First-principles data

Compound  Symmetry  System  Theory  Remark  Mean phonon-defect scattering rate from the force-constant change alone (3 THz) [ns⁻¹]
ZnInGaO4  R3m  Hf_Ga center, ordered model, charge +1, no free-carrier scattering, 1e20 defects/cm³  PBEsol (partly with r2SCAN force constants) + T-matrix and Boltzmann transport  the same calculation in r2SCAN missed its lab check on dopants that give free carriers; the defect's scattering is probably a little low; the real, disordered material conducts heat much less well  31